Simulation summary

At the HSE06 on r²SCAN geometries level, an O atom (bonded to 4 In; 2.76 Å from the defect) at an O vacancy holding one H (charge +1; as H on metal; the missing O was bonded to 2 In, 1 Ga and 1 Zn; nearest metals In at 2.1 Å, Zn at 2.2 Å, In at 2.2 Å, Ga at 2.4 Å and In at 3.6 Å) in amorphous multicomponent oxide with In, Ga and Zn cations in a mole ratio of 10:1:1 (remark: such values missed their lab check; a learned potential made the glass) shows a NQCC C_Q for ¹⁷O of 2.80 MHz.
According to LAK on r²SCAN geometries, an O atom (bonded to 3 In and 1 Zn at 1.94 to 2.34 Å) in amorphous multicomponent oxide with In, Ga and Zn cations in a mole ratio of 1:1:2 (defect-free, quenched sample 1) (remark: such values missed their lab check; a learned potential made the glass) has a NQCC C_Q for ¹⁷O of -2.57 MHz.
According to HSE06 on r²SCAN geometries, an O atom (bonded to 1 In, 1 Ga and 1 Zn; 3.30 Å from the defect) at interstitial H (charge -1; as a hydroxyl; nearest metals Ga at 2.4 Å, Zn at 2.6 Å, In at 2.6 Å, Ga at 3.0 Å and Ga at 3.1 Å) in InGaZnO4 in a low-density amorphous state at 4.75 g/cm³ (remark: such values missed their lab check; a learned potential made the glass; metals trap two of the electrons, and in HSE06 such forms are almost never as stable as charge +1; includes a lasting rearrangement of the glass) has a NQCC C_Q for ¹⁷O of 3.69 MHz.
At the HSE06 on r²SCAN geometries level, an O atom (bonded to 3 In and 1 Zn at 2.05 to 2.40 Å) in amorphous In-Ga-Zn oxide (In:Ga:Zn = 3:1:2) (defect-free, quenched sample 2) (remark: such values missed their lab check; a learned potential made the glass) shows a NQCC C_Q for ¹⁷O of 4.43 MHz.
At the r²SCAN level, an O atom (bonded to 2 In and 1 Ga; 2.82 Å from the defect) at an O vacancy (charge 0; the missing O was bonded to 1 In and 2 Ga; nearest metals Ga at 1.4 Å, In at 1.9 Å, Ga at 2.0 Å, In at 3.5 Å and In at 3.6 Å) in amorphous multicomponent oxide with In, Ga and Zn cations in a mole ratio of 4:1:1 (remark: such values missed their lab check; a learned potential made the glass) shows a NQCC C_Q for ¹⁷O of 3.82 MHz and an EFG tensor asymmetry of 0.81.
At the HSE06 on r²SCAN geometries level, an O atom (bonded to 4 Zn; 3.16 Å from the defect) at an O vacancy holding one H (charge +1; as H on metal; the missing O was bonded to 1 Ga and 2 Zn; nearest metals Ga at 1.7 Å, Zn at 1.9 Å, Zn at 2.9 Å, Ga at 3.4 Å and Zn at 3.4 Å) in amorphous multicomponent oxide with In, Ga and Zn cations in a mole ratio of 1:1:4 (remark: such values missed their lab check; a learned potential made the glass) shows a NQCC C_Q for ¹⁷O of 1.59 MHz.
According to LAK on r²SCAN geometries, an O atom (bonded to 4 In at 2.11 to 2.19 Å) in amorphous In-Ga oxide (In:Ga = 3:1) (defect-free, quenched sample 4) (remark: such values missed their lab check; a learned potential made the glass) has a NQCC C_Q for ¹⁷O of -1.12 MHz.
According to LAK on r²SCAN geometries, an O atom (bonded to 1 In and 3 Zn; 3.85 Å from the defect) at an O vacancy (charge +2; the missing O was bonded to 1 In and 3 Zn; nearest metals Zn at 2.2 Å, In at 2.4 Å, Zn at 2.8 Å, Ga at 3.0 Å and Zn at 3.0 Å) in amorphous multicomponent oxide with In, Ga and Zn cations in a mole ratio of 1:3:6 (remark: such values missed their lab check; a learned potential made the glass) has a NQCC C_Q for ¹⁷O of -1.82 MHz.
At the LAK on r²SCAN geometries level, an O atom (bonded to 1 In and 3 Zn; 3.74 Å from the defect) at an O vacancy (charge 0; the missing O was bonded to 2 In and 1 Ga; nearest metals Ga at 1.6 Å, In at 1.7 Å, In at 2.2 Å, Zn at 3.8 Å and In at 3.9 Å) in amorphous multicomponent oxide with In, Ga and Zn cations in a mole ratio of 2:1:1 (remark: such values missed their lab check; a learned potential made the glass) shows a NQCC C_Q for ¹⁷O of 4.21 MHz.
At the LAK on r²SCAN geometries level, an O atom (bonded to 1 In and 3 Zn; 3.71 Å from the defect) at an O vacancy (charge 0; the missing O was bonded to 2 In and 2 Zn; nearest metals In at 2.0 Å, In at 2.2 Å, Zn at 2.6 Å, Zn at 3.1 Å and In at 3.7 Å) in amorphous multicomponent oxide with In, Ga and Zn cations in a mole ratio of 2:1:2 (remark: such values missed their lab check; a learned potential made the glass; it may ionize in a larger cell) shows a NQCC C_Q for ¹⁷O of 2.11 MHz.
According to r²SCAN, an O atom (bonded to 3 In; 1.78 Å from the defect) at interstitial H (charge -1; as a hydroxyl; nearest metals In at 2.9 Å, In at 2.9 Å, In at 2.9 Å, In at 3.0 Å and In at 3.0 Å) in amorphous In2O3 (remark: such values missed their lab check; a learned potential made the glass; it may ionize in a larger cell; metals trap two of the electrons, and in HSE06 such forms are almost never as stable as charge +1; includes a lasting rearrangement of the glass) has a NQCC C_Q for ¹⁷O of 2.68 MHz and an EFG tensor asymmetry of 0.52.
According to HSE06 on r²SCAN geometries, an O atom (bonded to 2 In and 2 Ga; 2.77 Å from the defect) at an O vacancy holding one H (charge +1; as H on metal; the missing O was bonded to 3 In and 1 Zn; nearest metals In at 2.1 Å, In at 2.3 Å, Zn at 2.3 Å, In at 2.4 Å and Zn at 3.2 Å) in amorphous In-Ga-Zn oxide (In:Ga:Zn = 4:2:3) (remark: such values missed their lab check; a learned potential made the glass) has a NQCC C_Q for ¹⁷O of 2.08 MHz.
At the HSE06 on r²SCAN geometries level, an O atom (bonded to 2 Ga and 1 Zn at 1.85 to 2.00 Å) in amorphous In-Ga-Zn oxide (In:Ga:Zn = 1:4:1) (defect-free, quenched sample 2) (remark: such values missed their lab check; a learned potential made the glass) shows a NQCC C_Q for ¹⁷O of 3.96 MHz.
According to r²SCAN, an O atom (bonded to 3 Ga; 3.37 Å from the defect) at interstitial H (charge +1; as a hydroxyl; nearest metals Ga at 2.5 Å, Ga at 2.5 Å, Zn at 2.5 Å, Zn at 2.5 Å and Ga at 2.6 Å) in amorphous GaZnO_x (Ga/Zn = 5/1) (remark: such values missed their lab check; a learned potential made the glass; includes a lasting rearrangement of the glass) has a NQCC C_Q for ¹⁷O of 3.17 MHz and an EFG tensor asymmetry of 0.61.
At the LAK on r²SCAN geometries level, an O atom (bonded to 4 Zn; 2.87 Å from the defect) (the higher in coupling of 2 such) at an O vacancy holding two H (charge +2; as one H on metal and a hydroxyl; the missing O was bonded to 2 Ga and 1 Zn; nearest metals Ga at 1.4 Å, Zn at 1.9 Å, Ga at 2.3 Å, Zn at 3.6 Å and Zn at 3.6 Å) in amorphous GaZnO_x (Ga/Zn = 1/5) (remark: such values missed their lab check; a learned potential made the glass; includes a lasting rearrangement of the glass) shows a NQCC C_Q for ¹⁷O of 1.72 MHz.
According to LAK on r²SCAN geometries, an O atom (bonded to 1 In and 2 Ga at 1.85 to 2.09 Å) (the higher in coupling of 2 such) in amorphous InGaO_x (In/Ga = 1/1) (defect-free, quenched sample 4) (remark: such values missed their lab check; a learned potential made the glass) has a NQCC C_Q for ¹⁷O of 4.61 MHz.
According to LAK on r²SCAN geometries, an O atom (bonded to 4 Zn; 2.74 Å from the defect) at an O vacancy holding one H (charge +1; as H on metal; the missing O was bonded to 2 In and 1 Zn; nearest metals Zn at 1.8 Å, In at 2.1 Å, Zn at 2.7 Å, In at 2.7 Å and Zn at 2.9 Å) in amorphous InZnO_x (In/Zn = 1/3) (remark: such values missed their lab check; a learned potential made the glass; includes a lasting rearrangement of the glass) has a NQCC C_Q for ¹⁷O of 2.61 MHz.
According to HSE06 on r²SCAN geometries, an O atom (bonded to 3 In and 1 Zn; 3.33 Å from the defect) at an O vacancy holding two H (charge 0; as two H on metals; the missing O was bonded to 2 In and 2 Zn; nearest metals In at 2.1 Å, Zn at 2.2 Å, Zn at 2.3 Å, In at 2.3 Å and Zn at 3.3 Å) in amorphous InZnO_x (In/Zn = 2/1) (remark: such values missed their lab check; a learned potential made the glass) has a NQCC C_Q for ¹⁷O of 0.69 MHz.
At the LAK on r²SCAN geometries level, an O atom (bonded to 1 In and 2 Ga; 2.55 Å from the defect) at interstitial H (charge -1; as H on metal; nearest metals Ga at 1.5 Å, In at 3.0 Å, In at 3.0 Å, Ga at 3.1 Å and Ga at 3.2 Å) in amorphous InGaO_x (In/Ga = 1/2) (remark: such values missed their lab check; a learned potential made the glass; usually not the lowest form at this charge) shows a NQCC C_Q for ¹⁷O of 4.77 MHz.
According to LAK on r²SCAN geometries, an O atom (bonded to 1 In, 1 Ga and 1 Zn; 1.85 Å from the defect) at interstitial H (charge -1; as a hydroxyl; nearest metals Zn at 2.5 Å, In at 2.7 Å, Ga at 2.8 Å, In at 2.8 Å and In at 3.0 Å) in amorphous multicomponent oxide with In, Ga and Zn cations in a mole ratio of 1:3:2 (remark: such values missed their lab check; a learned potential made the glass; metals trap two of the electrons, and in HSE06 such forms are almost never as stable as charge +1; includes a lasting rearrangement of the glass) has a NQCC C_Q for ¹⁷O of 3.25 MHz.
According to LAK on r²SCAN geometries, an O atom (bonded to 3 Ga at 1.84 to 2.10 Å) in amorphous form of Ga2O3 (defect-free, quenched sample 2) (remark: such values missed their lab check; a learned potential made the glass) has a NQCC C_Q for ¹⁷O of 3.55 MHz.